First-principles data

La1 Ni1 Pd1 Zn1 in R3m | DFT-r2SCAN | permittivity at 633 nm (ε1): -5.0 | permittivity at 633 nm (ε2): 21
C2 Pu2 Th1 in R-3m | DFT-r2SCAN | permittivity at 633 nm (ε1): 0.10 | permittivity at 633 nm (ε2): 18
Sr2MgAu2 in Immm | DFT-r2SCAN | permittivity at 633 nm (ε1): -9.9 | permittivity at 633 nm (ε2): 6.8
Ga1 Mg1 S4 Sn1 in Imma | DFT-r2SCAN | permittivity at 633 nm (ε1): 6.4 | permittivity at 633 nm (ε2): 0.98
Ge4 Y3 Zn4 in Immm | DFT-r2SCAN | permittivity at 633 nm (ε1): 3.3 | permittivity at 633 nm (ε2): 20
La6In5Ge in Cmmm | DFT-r2SCAN | permittivity at 633 nm (ε1): -2.1 | permittivity at 633 nm (ε2): 25
C1 Hf2 Sn1 in R-3m | DFT-r2SCAN | permittivity at 633 nm (ε1): 1.9 | permittivity at 633 nm (ε2): 15
Au1 Co1 V6 in Pm-3 | DFT-r2SCAN | permittivity at 633 nm (ε1): -12 | permittivity at 633 nm (ε2): 37
Cu1 Rh3 Zr4 in Pmmm | DFT-r2SCAN | permittivity at 633 nm (ε1): -8.0 | permittivity at 633 nm (ε2): 12
LaRh2SnAs in P4/nmm | DFT-r2SCAN | permittivity at 633 nm (ε1): 2.0 | permittivity at 633 nm (ε2): 14
Ni2PdPt3 in P4/mmm | DFT-r2SCAN | permittivity at 633 nm (ε1): -17 | permittivity at 633 nm (ε2): 21
HoTc2 in P63/mmc | DFT-r2SCAN | permittivity at 633 nm (ε1): -8.1 | permittivity at 633 nm (ε2): 30
Cu1 Mg1 Sn1 in P63mc | DFT-r2SCAN | permittivity at 633 nm (ε1): 2.8 | permittivity at 633 nm (ε2): 15
F9 Hg3 Rb1 in P6/mmm | DFT-r2SCAN | permittivity at 633 nm (ε1): 0.06 | permittivity at 633 nm (ε2): 0.19
Mn2 Nb1 Ta1 in P4/mmm | DFT-r2SCAN | permittivity at 633 nm (ε1): 21 | permittivity at 633 nm (ε2): 40
Al1 Ca1 La1 Mg1 in F-43m | DFT-r2SCAN | permittivity at 633 nm (ε1): -1.5 | permittivity at 633 nm (ε2): 27